DFT results

With r2SCAN+rVV10, we obtain for a single quintuple layer of Al$_2$Se$_2$Te in the α-In$_2$Se$_3$ type with Se-Al-Te-Al-Se atomic sheets from the bottom (relaxed from a polar start, fourfold metal below and sixfold above) (remark: not checked against measurements; another form is lower than the polar one) a valence band maximum relative to the vacuum above (at Γ) of -5.741 eV and a conduction band minimum relative to the vacuum above (at M) of -4.954 eV. Calculations on an In atom (with a share of the trapped electrons; neighbours O at 2.17, 2.21 and 2.23 Å; nearest metal Zn at 2.85 Å; 1.56 Å from the defect) at an O vacancy holding one H (charge -1; as H on metal; the missing O was bonded to 1 In and 3 Zn; nearest metals In at 1.6 Å, Zn at 2.0 Å, Zn at 2.0 Å, Zn at 2.2 Å and Zn at 3.1 Å) in amorphous In-Ga-Zn oxide (In:Ga:Zn = 2:1:3) with r2SCAN ΔSCF (remark: not checked against measurements; a learned potential made the glass; it may ionize in a larger cell; metals trap two of the electrons, and in HSE06 such forms are almost never as stable as charge +1; without the cell's charged background, about 0.2 eV higher per unit of positive charge) yield a core-level In 3d binding-energy shift (relative to its element's mean in the defect-free film) of -0.16 eV. Calculations on a single C adatom on Rh(111) with r2SCAN+rVV10 (remark: not checked against measurements; the slab's magnetism may be an artefact) yield an adsorption energy from the free atom (negative if bound) of -7.357 eV. Calculations on an added O atom (bonded to 6 Ti at 2.19 to 2.21 Å; 4.3 Å into the electrode from the electrode's outer plane) at O on N's site (4.3 Å into the electrode from the electrode's outer plane) in a stack of TiN(001)–amorphous ZrO$_2$–TiN(001) junction with O added at an areal density of 5.2 nm⁻² with r2SCAN ΔSCF (remark: atoms' shifts narrowly missed their lab check; one small model of the interface) yield a core-level O 1s binding energy (from the Fermi level, calibrated to one measured line) of 531.58 eV. Calculations on the etch step (*Ge)2(*SiCl)GeCl → (*Ge)2GeCl2 + *Si (Cl moving from its neighbour; once the site has reacted with 1 Cl2) on clean, dimer-reconstructed Si$_{0.5}$Ge$_{0.5}$(100) with buckled dimers in a p(2×2) cell (1.22 nm² cell) with HSE06-D3(BJ)//r2SCAN+rVV10 (remark: not checked against measurements; one random arrangement of the alloy; other bonds change too; the product isn't quite the equation's) yield a reaction energy of 0.36 eV. Calculations on an O atom (bonded to 1 In and 2 Ga; 2.97 Å from the defect) at an O vacancy holding two H (charge 0; as two H on metals; the missing O was bonded to 2 In and 1 Ga; nearest metals Ga at 1.9 Å, Ga at 2.7 Å, In at 2.9 Å, Ga at 3.2 Å and In at 3.3 Å) in amorphous indium gallium oxide with an atomic In:Ga ratio of 1:2 with LAK on r2SCAN geometries (remark: such values missed their lab check; a learned potential made the glass) yield a quadrupole coupling C_Q of ¹⁷O of 3.82 MHz. With harmonic transition-state theory on rev-vdW-DF2, we obtain for the transfer of one hydrogen atom from CH$_3$CH(CH$_3$)OH* to the surface, leaving CH$_3$C(CH$_3$)OH*, on Ir(111) initially covered with 1.9 EtCp groups/nm² (1.61 nm² cell) (remark: this method missed its lab check on clean surfaces' barriers; any barrier to entering the layer is left out; may be too fast, as any rise to the separated fragments isn't counted) a log10 of the reaction probability per collision from the gas (300 °C, if the layer doesn't block it) of -3.8. Calculations on a Ga vacancy near the interface of pseudomorphic In0.5Ga0.5As on InP(001) (5.2 Å into the In0.5Ga0.5As from interface 1, at a site bonded to 4 As) with HSE06 (remark: one site in one model; this method missed its lab check) yield an isotropic As-75 hyperfine coupling of the atom with the most spin (charge state -2) of 302.9 MHz. With RPBE on r2SCAN geometries, we obtain for a primary knock-on silicon atom in SiO$_2$ (α-quartz structure, bonded to 4 O, 180-atom cell at 0 K, kicked along [0.27 -1 0.73 -0.64], 49° from pointing at a bonded neighbour, on a line that passes 1.2 Å from the O atom 3.3 Å ahead, one trajectory after a recoil of 35.7 eV) (remark: not checked against measurements) an energy stored in the relaxed damage of 5.24 eV. With r2SCAN + T-matrix and Boltzmann transport, we obtain for S on Sb's site in zinc-blende GaSb (F-43m) (charge +1, no free-carrier scattering, 1e20 defects/cm³) (remark: this method missed its lab check on dopants that give free carriers; the defect's scattering is probably a little low) a mean phonon-defect scattering rate from the force-constant change alone (0.5 THz) of 0.010 ns⁻¹, a mean phonon-defect scattering rate from the force-constant change alone (1 THz) of 0.25 ns⁻¹, a mean phonon-defect scattering rate from the force-constant change alone (1.5 THz) of 5.4 ns⁻¹, a mean phonon-defect scattering rate from the force-constant change alone (2 THz) of 29 ns⁻¹ and a mean phonon-defect scattering rate from the force-constant change alone (3 THz) of 53 ns⁻¹. With ωB97M-V//ωB97X-D3(BJ), we obtain for the gas-phase dissociation Co(CO)(NO)(py)⁺ → Co(CO)(NO) + pyridine⁺ (py: pyridine) (remark: not checked against measurements; spin-contaminated) a dissociation energy at 0 K of 4.18 eV. Calculations on a Ga vacancy (V_Ga) near the interface of an a-Al$_2$O$_3$ film on a-InGaZnO$_4$ (2.2 Å into the amorphous InGaZnO4 from interface 1) with r2SCAN (remark: one site in one model; the glass itself may hold the carrier; an unsure charge correction; the same calculation in HSE06 missed its lab check) yield a transition level above valence band of amorphous InGaZnO4 (-1/-3) of 0.98 eV.